Simulation summary

compound & space group & case & method & average volume per atom [Å3/atom] \\
\hline
ordered ZnS$_{0.5}$Te$_{0.5}$ & P3m1, #156 & - & Stillinger-Weber (force field) & 24.3 \\
ordered Zr$_{0.5}$Ti$_{0.5}$Si & Pmn2$_1$, #31 & ε$_{biax}$ = -1.6% in the (001) plane & MACE-MPA-0 (machine-learned potential) & 15.8 \\
LiCaGaAs$_2$ & P3m1, #156 & ε$_{biax}$ = -1.2% in the (0001) plane & SevenNet-l3i5+D3(BJ) (machine-learned potential) & 20.2 \\
V$_3$W$_4$N$_7$ & P3m1, #156 & uniaxial [0001] strain of -1.6% & r2SCAN meta-GGA & 9.4 \\